Relaxed structures from a DFT study of the etch step *InF3 + *O + HF(g) + H2O(g) → *InF3-F + *O-H + H2O(g) (HF splitting its H-F bond over InF3 and O, with H2O as the proton's relay) on fluorinated bixbyite In2O3(111), with 10.1 F per nm²

They can include metastable forms, forms that only their symmetry keeps from distorting, and reference structures, such as a clean host or a free molecule. Many lattices were held, and may come from another functional. Learned potentials proposed many of the starting structures, and made any amorphous part.

A slab (19 F, 3 H, 48 In and 64 O atoms), relaxed in r2SCAN+rVV10 with the first 40 atoms held:
134
Lattice="14.3236 0 0 -7.1618 12.4046 0 0 0 25" pbc="T T F"
O -0.072 6.263 6
O 1.769 9.211 6
O -1.705 9.331 6
O 3.417 6.011 6.369
O -3.668 6.436 6.37
O 0.243 12.359 6.369
O 10.505 0.03 6.508
O 8.788 2.981 6.468
O 1.933 3.287 6.508
O 5.347 3.3 6.468
O 7.343 6.12 6.468
O 9.039 9.083 6.508
In -0.003 8.268 6.784
In 6.966 1.944 6.857
In 9.152 5.06 6.857
In 5.36 5.396 6.857
In -1.804 5.543 6.966
In 3.259 8.071 6.965
In -1.463 11.191 6.966
In 10.611 2.016 7.104
In 3.6 2.203 7.105
In 1.517 5.307 7.093
In 7.267 8.181 7.105
In -3.327 8.433 7.094
In 1.802 11.065 7.093
In 0.326 2.225 7.333
In -5.4 11.005 7.333
In 5.066 11.575 7.333
O 1.904 0.682 7.372
O 12.775 1.308 7.37
O 6.798 10.41 7.373
O 5.116 0.781 7.595
O 11.085 4.04 7.595
O 5.277 7.579 7.595
O -0.346 4.232 7.854
O 3.665 9.989 7.854
O -3.326 10.585 7.854
O 1.596 7.308 8.069
O -1.633 7.364 8.07
O 0.03 10.133 8.069
O 7.243 2.192 8.918
O 5.452 5.053 8.934
O 8.824 5.196 8.943
O 10.547 1.816 9.221
O 3.445 2.367 9.225
O 7.484 8.166 9.256
O 1.998 11.622 9.337
O 1.914 4.911 9.369
O 0.303 2.007 9.501
O -3.93 8.348 9.505
O -5.585 11.134 9.517
O 5.318 11.673 9.468
In 5.345 1.257 9.776
In 12.577 1.347 9.795
In 10.503 4.028 9.768
In 5.62 7.08 9.789
In 2.045 0.849 9.896
In 7.182 4.075 9.912
In 6.881 10.194 9.892
In 0.004 4.192 9.992
In 3.581 10.321 9.971
In -3.533 10.359 10.022
In 8.724 1.142 10.129
In 3.784 4.286 10.133
In 1.796 6.979 10.118
In 0.293 10.486 10.124
In -2.059 7.426 10.154
In 8.926 6.987 10.272
O 5.18 9.004 10.522
O -1.95 3.415 10.57
O -0.277 6.359 10.604
O -1.589 9.507 10.615
O -3.274 12.34 10.597
O 6.846 0.111 10.689
O 1.896 9.015 10.675
O 10.79 5.92 10.815
O 3.839 6.439 10.774
O 5.494 3.111 10.893
O 8.905 3.224 10.965
O 7.116 5.894 10.984
O 12.756 0.942 11.898
O 1.732 0.98 11.98
O 7.055 10.479 11.98
O 0.166 4.094 12.135
O 3.749 10.77 12.051
O 9.086 0.788 12.2
O 3.304 4.158 12.232
F 1.715 6.532 12.345
O 0.371 10.54 12.322
O 8.861 7.48 12.467
O -2.022 7.495 12.58
O -3.413 10.41 12.627
In -1.565 2.931 12.706
F 5.905 7.333 12.744
In 5.366 9.469 12.749
In -0.351 6.192 12.801
In -1.428 9.497 12.815
In -7.104 12.384 12.832
In 4.947 3.04 12.944
In 2.101 9.539 12.893
In 3.356 0.148 13.043
In 7.161 0.113 12.961
In 3.799 6.342 12.954
In 10.601 6.268 12.983
In 10.923 0.155 13.13
O 5.268 1.027 13.055
In 9.137 2.796 13.101
F 7.039 3.474 13.074
In 7.406 5.739 13.056
F -2.109 4.91 13.438
H -3.904 10.061 13.409
O 9.224 4.816 13.484
O 3.665 8.356 13.477
In 1.671 3.721 13.558
F 0.304 8.236 13.596
O 11.063 2.187 13.669
F 5.395 5.077 13.741
F 0.086 2.188 13.986
F 5.502 11.71 14.064
F 3.123 2.321 14.162
F 2.378 11.253 14.243
F -5.636 11.956 14.192
In 8.539 8.388 14.341
F -1.12 10.982 14.323
F 7.936 1.477 14.401
F 0.332 5.17 14.49
F 2.878 5.249 14.527
F 6.715 9.313 14.468
F -4.041 7.238 14.83
F 7.473 6.703 14.939
F -4.511 9.802 14.941
H -2.398 11.725 15.142
O -3.279 12.153 15.179
H -3.903 11.461 15.463

A slab (19 F, 3 H, 48 In and 64 O atoms), relaxed in r2SCAN+rVV10 with the first 40 atoms held:
134
Lattice="14.3236 0 0 -7.1618 12.4046 0 0 0 25" pbc="T T F"
O -0.072 6.263 6
O 1.769 9.211 6
O -1.705 9.331 6
O 3.417 6.011 6.369
O -3.668 6.436 6.37
O 0.243 12.359 6.369
O 10.505 0.03 6.508
O 8.788 2.981 6.468
O 1.933 3.287 6.508
O 5.347 3.3 6.468
O 7.343 6.12 6.468
O 9.039 9.083 6.508
In -0.003 8.268 6.784
In 6.966 1.944 6.857
In 9.152 5.06 6.857
In 5.36 5.396 6.857
In -1.804 5.543 6.966
In 3.259 8.071 6.965
In -1.463 11.191 6.966
In 10.611 2.016 7.104
In 3.6 2.203 7.105
In 1.517 5.307 7.093
In 7.267 8.181 7.105
In -3.327 8.433 7.094
In 1.802 11.065 7.093
In 0.326 2.225 7.333
In -5.4 11.005 7.333
In 5.066 11.575 7.333
O 1.904 0.682 7.372
O 12.775 1.308 7.37
O 6.798 10.41 7.373
O 5.116 0.781 7.595
O 11.085 4.04 7.595
O 5.277 7.579 7.595
O -0.346 4.232 7.854
O 3.665 9.989 7.854
O -3.326 10.585 7.854
O 1.596 7.308 8.069
O -1.633 7.364 8.07
O 0.03 10.133 8.069
O 7.24 2.203 8.925
O 5.451 5.062 8.949
O 8.794 5.165 8.936
O 10.549 1.809 9.218
O 3.443 2.371 9.221
O 7.474 8.173 9.263
O 1.918 4.91 9.352
O -3.939 8.278 9.397
O 1.979 11.621 9.351
O 0.314 1.996 9.509
O -5.603 11.146 9.504
O 5.314 11.675 9.475
In 5.357 1.285 9.746
In 12.581 1.351 9.784
In 10.498 4.023 9.766
In 5.621 7.09 9.819
In 2.061 0.848 9.876
In 6.873 10.201 9.85
In 7.167 4.083 9.969
In 0.019 4.185 9.995
In -3.583 10.282 10.007
In 3.558 10.327 9.98
In 8.73 1.153 10.127
In 3.777 4.3 10.134
In 1.767 6.994 10.119
In -2.071 7.379 10.132
In 0.256 10.493 10.143
In 8.93 6.948 10.239
O 5.193 9.052 10.548
O -3.227 12.316 10.522
O -1.942 3.404 10.553
O -0.269 6.314 10.58
O -1.586 9.498 10.565
O 6.842 0.117 10.692
O 1.829 9.056 10.728
O 10.766 5.885 10.806
O 3.805 6.482 10.754
O 5.472 3.1 10.911
O 8.904 3.219 10.971
O 7.116 5.91 11.022
O 12.774 0.936 11.889
O 1.837 0.91 11.994
O 7.189 10.485 11.99
O 0.172 4.051 12.149
O 3.723 10.793 12.058
O 9.074 0.804 12.198
O 3.267 4.173 12.212
O -3.828 10.14 12.217
F 1.682 6.537 12.335
O -2.034 7.452 12.393
O 8.875 7.534 12.397
O 0.2 10.57 12.514
In -1.583 2.938 12.685
F 5.812 7.37 12.653
In -1.645 9.445 12.745
In -3.63 12.237 12.73
In 0.118 0.08 12.845
In -0.375 6.181 12.797
In 5.304 9.497 12.771
In 7.122 0.203 12.905
In 3.765 6.378 12.941
In 2.001 9.57 12.937
In 4.898 3.057 12.973
In 10.577 6.323 13.013
In 10.91 0.176 13.13
O 5.201 1.028 13.084
In 9.103 2.854 13.113
F 7.007 3.457 13.089
In 7.4 5.922 13.136
In 8.7 9.463 13.228
F -2.128 4.906 13.365
O 9.19 4.884 13.478
O 3.585 8.392 13.472
O 11.043 2.205 13.647
In 1.684 3.747 13.584
F 5.354 5.102 13.65
F 0.204 8.205 13.573
F 0.099 2.069 13.959
F -2.096 11.004 14.013
F -5.445 11.594 14.017
F 5.57 11.698 13.997
F 6.805 9.233 14.229
F 3.152 2.453 14.282
F 2.417 11.267 14.268
F 7.927 1.47 14.397
F 0.285 5.127 14.49
F 2.839 5.327 14.518
F -3.263 7.25 14.786
F 7.257 6.526 15.056
H -4.168 8.362 15.168
O -4.824 9.126 15.175
H 8.799 8.883 15.841
H 7.455 7.48 16.111
F 7.723 8.156 16.761

A slab (19 F, 3 H, 48 In and 64 O atoms), relaxed in r2SCAN+rVV10 with the first 40 atoms held:
134
Lattice="14.3236 0 0 -7.1618 12.4046 0 0 0 25" pbc="T T F"
O -0.072 6.263 6
O 1.769 9.211 6
O -1.705 9.331 6
O 3.417 6.011 6.369
O -3.668 6.436 6.37
O 0.243 12.359 6.369
O 10.505 0.03 6.508
O 8.788 2.981 6.468
O 1.933 3.287 6.508
O 5.347 3.3 6.468
O 7.343 6.12 6.468
O 9.039 9.083 6.508
In -0.003 8.268 6.784
In 6.966 1.944 6.857
In 9.152 5.06 6.857
In 5.36 5.396 6.857
In -1.804 5.543 6.966
In 3.259 8.071 6.965
In -1.463 11.191 6.966
In 10.611 2.016 7.104
In 3.6 2.203 7.105
In 1.517 5.307 7.093
In 7.267 8.181 7.105
In -3.327 8.433 7.094
In 1.802 11.065 7.093
In 0.326 2.225 7.333
In -5.4 11.005 7.333
In 5.066 11.575 7.333
O 1.904 0.682 7.372
O 12.775 1.308 7.37
O 6.798 10.41 7.373
O 5.116 0.781 7.595
O 11.085 4.04 7.595
O 5.277 7.579 7.595
O -0.346 4.232 7.854
O 3.665 9.989 7.854
O -3.326 10.585 7.854
O 1.596 7.308 8.069
O -1.633 7.364 8.07
O 0.03 10.133 8.069
O 7.239 2.211 8.926
O 5.458 5.065 8.948
O 8.788 5.165 8.927
O 10.545 1.817 9.22
O 3.445 2.355 9.242
O 1.939 4.892 9.339
O 7.468 8.18 9.259
O 1.961 11.623 9.34
O -3.94 8.295 9.396
O 0.324 1.986 9.529
O -5.599 11.15 9.516
O 5.308 11.683 9.475
In 5.367 1.291 9.755
In 12.575 1.359 9.786
In 10.501 4.027 9.762
In 5.622 7.093 9.82
In 6.863 10.206 9.837
In 2.061 0.839 9.937
In 7.172 4.095 9.967
In 0.033 4.18 9.987
In -3.593 10.288 10.038
In 3.533 10.333 9.969
In 8.72 1.151 10.124
In 3.79 4.297 10.136
In 1.785 6.985 10.107
In -2.05 7.382 10.105
In 8.932 6.953 10.211
In 0.224 10.479 10.159
O -0.233 6.29 10.537
O 5.174 9.058 10.529
O -3.218 12.321 10.548
O -1.935 3.416 10.561
O -1.64 9.508 10.618
O 6.84 0.112 10.696
O 1.829 9.042 10.696
O 10.762 5.892 10.769
O 3.811 6.479 10.75
O 5.487 3.121 10.922
O 8.907 3.235 10.97
O 7.131 5.922 11.025
O 12.74 0.959 11.892
O 7.151 10.489 11.972
O 3.68 10.802 12.044
O 1.845 0.794 12.094
O 9.069 0.831 12.19
O 0.191 4.046 12.154
O 3.298 4.207 12.23
F 1.691 6.577 12.337
O -1.961 7.379 12.271
O 8.899 7.579 12.35
O -3.872 10.211 12.355
O 0.203 10.513 12.459
F 5.794 7.357 12.622
In -1.592 2.967 12.698
In 5.25 9.502 12.73
In 0.041 0.072 12.849
In -0.338 6.152 12.769
In -1.709 9.355 12.849
In -3.499 12.29 12.758
In 7.159 0.145 12.93
In 3.778 6.382 12.942
In 1.978 9.548 12.912
In 4.959 3.125 13
In -3.703 6.417 12.96
In 10.869 0.192 13.122
O 5.3 1.111 13.062
In 9.121 2.91 13.098
F 7.06 3.618 13.092
In 7.434 5.963 13.14
In 8.615 9.466 13.241
F -2.127 4.951 13.426
O 9.278 4.962 13.477
O 3.56 8.393 13.468
In 1.706 3.767 13.603
F 0.142 8.172 13.625
O 11.037 2.229 13.654
F 5.37 5.158 13.76
F 0.09 2.082 13.958
F -1.849 11.078 13.963
F 5.471 11.701 13.995
F 6.677 9.199 14.194
F 2.315 11.303 14.231
F 3.22 2.554 14.312
F -6.023 11.422 14.344
F 7.925 1.546 14.358
F -3.072 8.008 14.373
F 0.283 5.113 14.499
F 2.817 5.379 14.527
H -4.877 11.965 14.95
F 7.553 6.732 15.002
F -3.962 12.319 14.967
H -4.367 8.449 15.238
O 9.04 8.81 15.262
H 8.417 8.03 15.354

A slab (19 F, 3 H, 48 In and 64 O atoms), relaxed in r2SCAN+rVV10 with the first 40 atoms held:
134
Lattice="14.3236 0 0 -7.1618 12.4046 0 0 0 25" pbc="T T F"
O -0.072 6.263 6
O 1.769 9.211 6
O -1.705 9.331 6
O 3.417 6.011 6.369
O -3.668 6.436 6.37
O 0.243 12.359 6.369
O 10.505 0.03 6.508
O 8.788 2.981 6.468
O 1.933 3.287 6.508
O 5.347 3.3 6.468
O 7.343 6.12 6.468
O 9.039 9.083 6.508
In -0.003 8.268 6.784
In 6.966 1.944 6.857
In 9.152 5.06 6.857
In 5.36 5.396 6.857
In -1.804 5.543 6.966
In 3.259 8.071 6.965
In -1.463 11.191 6.966
In 10.611 2.016 7.104
In 3.6 2.203 7.105
In 1.517 5.307 7.093
In 7.267 8.181 7.105
In -3.327 8.433 7.094
In 1.802 11.065 7.093
In 0.326 2.225 7.333
In -5.4 11.005 7.333
In 5.066 11.575 7.333
O 1.904 0.682 7.372
O 12.775 1.308 7.37
O 6.798 10.41 7.373
O 5.116 0.781 7.595
O 11.085 4.04 7.595
O 5.277 7.579 7.595
O -0.346 4.232 7.854
O 3.665 9.989 7.854
O -3.326 10.585 7.854
O 1.596 7.308 8.069
O -1.633 7.364 8.07
O 0.03 10.133 8.069
O 7.245 2.201 8.929
O 5.455 5.057 8.947
O 8.789 5.16 8.931
O 10.551 1.809 9.221
O 3.451 2.372 9.227
O 1.939 4.899 9.345
O 7.462 8.183 9.261
O -3.937 8.28 9.376
O 1.959 11.614 9.352
O 0.318 1.995 9.511
O -5.612 11.155 9.509
O 5.316 11.671 9.484
In 5.366 1.285 9.751
In 12.584 1.349 9.796
In 10.507 4.026 9.763
In 5.62 7.086 9.81
In 2.062 0.852 9.887
In 6.88 10.204 9.887
In 7.172 4.087 9.969
In 0.031 4.178 9.986
In -3.59 10.286 10.004
In 3.537 10.337 9.979
In 8.731 1.147 10.127
In 3.79 4.296 10.142
In 1.783 6.988 10.114
In -2.046 7.378 10.115
In 8.925 6.957 10.205
In 0.215 10.473 10.164
O -0.236 6.287 10.541
O 5.176 9.053 10.535
O -3.226 12.331 10.519
O -1.938 3.407 10.566
O -1.624 9.489 10.604
O 6.848 0.106 10.701
O 1.806 9.056 10.735
O 10.758 5.899 10.774
O 3.817 6.479 10.76
O 5.491 3.103 10.923
O 8.913 3.23 10.972
O 7.113 5.915 11.022
O 12.79 0.933 11.897
O 1.826 0.893 12.019
O 0.193 4.032 12.149
O 7.194 10.424 12.061
O 3.695 10.798 12.063
O 9.08 0.818 12.198
O 3.306 4.179 12.237
O -3.878 10.194 12.18
F 1.703 6.512 12.322
O -1.944 7.369 12.318
O 8.851 7.564 12.343
O 0.106 10.525 12.57
In -1.572 2.943 12.699
F 5.809 7.366 12.683
In 5.241 9.47 12.717
In -3.609 12.268 12.727
In -0.328 6.136 12.779
In -1.806 9.386 12.837
In 0.117 0.039 12.876
In 7.146 0.178 12.912
In 10.603 6.419 12.946
In 1.931 9.544 12.948
In 4.952 3.082 12.993
In 3.77 6.359 12.959
In 10.905 0.186 13.13
O 5.241 1.054 13.077
In 9.133 2.902 13.098
F 7.057 3.583 13.081
In 7.43 5.947 13.135
In 8.797 9.42 13.319
F -2.138 4.937 13.414
O 9.27 4.955 13.483
O 3.534 8.374 13.451
O 11.047 2.221 13.648
In 1.704 3.71 13.592
F 0.201 8.144 13.618
F 5.379 5.134 13.748
F 0.118 2.064 13.969
F -2.196 11.049 14.027
F -3.413 8.275 14.102
F -5.429 11.534 14.07
F 5.554 11.822 14.07
F 2.348 11.286 14.241
F 3.186 2.429 14.28
F 6.504 9.357 14.345
F 7.91 1.549 14.357
F 0.294 5.077 14.496
F 2.834 5.306 14.535
F 7.566 6.803 14.964
O 8.817 8.98 15.437
H 8.318 8.112 15.456
H 6.521 10.279 15.625
H 8.267 9.621 15.936
F 6.95 10.666 16.384

A slab (19 F, 3 H, 48 In and 64 O atoms), relaxed in r2SCAN+rVV10 with the first 40 atoms held:
134
Lattice="14.3236 0 0 -7.1618 12.4046 0 0 0 25" pbc="T T F"
O -0.072 6.263 6
O 1.769 9.211 6
O -1.705 9.331 6
O 3.417 6.011 6.369
O -3.668 6.436 6.37
O 0.243 12.359 6.369
O 10.505 0.03 6.508
O 8.788 2.981 6.468
O 1.933 3.287 6.508
O 5.347 3.3 6.468
O 7.343 6.12 6.468
O 9.039 9.083 6.508
In -0.003 8.268 6.784
In 6.966 1.944 6.857
In 9.152 5.06 6.857
In 5.36 5.396 6.857
In -1.804 5.543 6.966
In 3.259 8.071 6.965
In -1.463 11.191 6.966
In 10.611 2.016 7.104
In 3.6 2.203 7.105
In 1.517 5.307 7.093
In 7.267 8.181 7.105
In -3.327 8.433 7.094
In 1.802 11.065 7.093
In 0.326 2.225 7.333
In -5.4 11.005 7.333
In 5.066 11.575 7.333
O 1.904 0.682 7.372
O 12.775 1.308 7.37
O 6.798 10.41 7.373
O 5.116 0.781 7.595
O 11.085 4.04 7.595
O 5.277 7.579 7.595
O -0.346 4.232 7.854
O 3.665 9.989 7.854
O -3.326 10.585 7.854
O 1.596 7.308 8.069
O -1.633 7.364 8.07
O 0.03 10.133 8.069
O 7.241 2.198 8.929
O 5.445 5.047 8.949
O 8.789 5.154 8.931
O 10.549 1.813 9.223
O 3.45 2.37 9.228
O 7.459 8.182 9.245
O 1.933 4.902 9.364
O -3.923 8.285 9.357
O 1.967 11.611 9.361
O 0.312 2.002 9.506
O -5.606 11.149 9.507
O 5.311 11.674 9.48
In 5.357 1.269 9.742
In 12.583 1.347 9.799
In 10.51 4.024 9.763
In 5.615 7.093 9.803
In 2.05 0.85 9.871
In 6.877 10.198 9.893
In 7.163 4.081 9.97
In 0.022 4.185 9.992
In -3.611 10.273 10.031
In 3.553 10.331 9.986
In 8.729 1.149 10.122
In 1.786 6.988 10.119
In -2.048 7.38 10.122
In 3.79 4.289 10.152
In 8.935 6.961 10.16
In 0.23 10.475 10.157
O 5.172 9.043 10.545
O -3.242 12.319 10.52
O -1.935 3.406 10.569
O -0.245 6.309 10.569
O -1.616 9.486 10.581
O 6.843 0.108 10.704
O 1.814 9.051 10.739
O 10.787 5.896 10.765
O 3.823 6.469 10.77
O 5.489 3.071 10.933
O 8.908 3.236 10.974
O 7.092 5.913 11.004
O 12.779 0.943 11.903
O 1.799 0.932 11.995
O 7.172 10.454 12.011
O 3.703 10.796 12.072
O 9.077 0.823 12.194
O 0.188 4.054 12.157
O 8.911 7.604 12.202
O 3.332 4.17 12.255
F 1.718 6.494 12.331
O -3.819 10.172 12.282
O -1.972 7.411 12.399
O 0.125 10.529 12.546
In -1.57 2.947 12.704
F 5.844 7.41 12.707
In -3.681 12.256 12.708
In -0.332 6.16 12.79
In -1.772 9.435 12.785
In 5.309 9.521 12.768
In 0.112 0.01 12.855
In 7.153 0.175 12.911
In 10.567 6.42 12.937
In 1.97 9.547 12.939
In 4.947 3.029 12.996
In 3.799 6.375 12.958
In 10.906 0.192 13.122
O 5.201 0.966 13.132
In 9.119 2.892 13.097
F 7.031 3.489 13.113
In 7.453 6.005 13.087
F -2.151 4.95 13.406
O 9.225 4.947 13.481
O 3.586 8.393 13.469
In 1.708 3.722 13.585
F 0.255 8.153 13.615
In 8.754 9.222 13.576
O 11.038 2.231 13.651
F 5.449 5.168 13.727
F 0.121 2.078 13.966
F -5.407 11.553 14.012
F 5.531 11.803 14.057
F -3.645 8.189 14.23
F 2.331 11.288 14.238
F 3.187 2.437 14.298
F 6.74 9.448 14.305
F -2.061 10.868 14.275
F 7.922 1.497 14.385
F 0.307 5.101 14.505
F 2.87 5.31 14.535
F 8.004 7.258 14.618
F -5.318 9.604 15.711
H -2.657 10.494 15.742
H -4.379 9.872 16.083
O -3.188 10.25 16.539
H -2.746 9.497 16.947
